Task: estimate the HISS result for the (1 1 0) V3SiC surface in Cmcm, orthorhombic (11.5 Å film).
Answer: E_vac − EF 3.56 eV

Task: estimate the HSE06+D3 result for a nanosheet of GaGeSe in R-3m, rhombohedral (2 layers).
Answer: cleaving energy 0.20 J m-2

Task: estimate the HISS result for the (1 0 1) Sc2Cu2In surface in P4/mbm, tetragonal (12.3 Å film).
Answer: calculated band gap 0.00 eV

Q: What does PET-OMAD-S (machine-learned potential) give for Au3SnBi2 in Fmmm?
A: The atomic volume is 24.2 Å^3/atom.

Q: What does HSE06 hybrid DFT give for a Cd substitutional on Hg (CdHg) in Ag2HgI4 in P-42m, tetragonal (25% Cd) (remark: doubtful)?
A: The lattice parameter a is 6.592 Å and the relative variation of the volume per atom is 0.043 %.

Task: estimate the EAM (force field) result for CoPt2Ni in R-3m, rhombohedral (remark: without LO-TO splitting).
Answer: ω_max(Γ) 253 cm^-1

Q: What does r2SCAN meta-GGA give for the neutral Au vacancy (VAu) in Sc4AuAg2In in R-3m, rhombohedral (32-atom cell)?
A: The density of states N(E) averaged over approximately EF ± 0.4 eV is 0.819 states/eV per atom.

Q: What does DFT-LDA give for a nanosheet of CaFAt in P4/nmm, tetragonal (3 layers)?
A: The conduction band minimum below the vacuum level is 3.20 eV.

Q: What does HSE06 hybrid DFT give for a (0001) thin film of Pt3Ag2 (about 12 Å thick, with Cu for the outermost Pt) (remark: doubtful)?
A: The E_vac − EF is 4.36 eV.

Q: What does r2SCAN meta-GGA give for the (0 1 0) Tb2Mo3Si4 surface in P2_1/c, monoclinic (3.4 Å film)?
A: The E_vac − EF is 3.29 eV.

Task: estimate the r2SCAN meta-GGA result for the (0 1 0) MgCdSSe surface in Pmc2_1, orthorhombic (7.2 Å film).
Answer: E_surf 0.38 J m-2

Q: What does MACE-MPA-0 (machine-learned potential) give for AlGaTiO5 in Cmc21?
A: The modulus of rigidity (Hill average) is 71.46 GPa, the aggregate Young's modulus Y (VRH) is 186.1 GPa, the highest Gamma-point phonon wavenumber of the calculated cell is 836.1 cm^-1, the alloy formation enthalpy from the Cmcm parent compounds Al2TiO5 and Ga2TiO5 is 4.257 meV atom⁻¹, the νH is 0.302 and the longitudinal wave speed cL in a polycrystal is 7.712 km s⁻¹.

Q: What does r2SCAN+SOC give for the neutral Sr vacancy (VSr) (site 3 of 3) in Sr7Au3 in P6_3mc, hexagonal (40-atom cell, Sr-rich) (remark: doubtful: it includes the strain energy of another functional's geometry)?
A: The defect formation enthalpy ΔHf is 1.20 eV.

Q: What does DFT (PBEsol) give for a neutral Mo-on-Pt antisite (MoPt) (site 5 of 5) in MoCoPt14 in P4/mmm, tetragonal (32-atom cell)?
A: The density of states N(E) averaged over approximately EF ± 0.4 eV is 1.106 states/eV per atom, the near-EF spin polarization is -11.94 %, the total magnetic moment per cell is 6.18 μB and the maximum site-projected spin moment is 2.060 μB.

Q: What does PET-OMat-S (machine-learned potential) give for a neutral Nb-on-Ta antisite (NbTa) in TaNb2Mn3 in P4/mmm, tetragonal (24-atom cell, from the pure elements)?
A: The defect formation enthalpy ΔHf is 0.32 eV.

Task: estimate the HSE06 hybrid DFT result for As substituting for Se (site 1 of 2) in a sheet of In2SSe2 (1 in 8).
Answer: lattice parameter a 4.009 Å, lattice parameter b 6.917 Å, z_max − z_min of the atomic positions 7.875 Å, average of the 3 shortest interatomic distances from the doping site 2.625 Å and areal strain based on area per atom 1.183 %